DFT results

α-aluminium oxide [R3̄c, no. 167], complex formed by an interstitial hydrogen atom and a substitutional nitrogen impurity at the oxygen site, charge +1, spin 1/2, about C1 symmetry, nucleus: Al with 5 O at 1.82 to 2.01 Å and 1 N at 2.18 Å, 2.18 Å from the atom with the most spin / r2SCAN on HSE06 geometries / ²⁷Al nuclear quadrupole coupling constant (NQCC): 4.40 MHz / atomic spin population (Voronoi partitioning): 0.004 electrons